Ba2N2F (space group C2/c), +2% biaxial strain in the (001) plane, other dimensions held
functional: r²SCAN+SOC
average DOS within approximately ±0.2 eV of the Fermi level: 0.388 states/eV per atom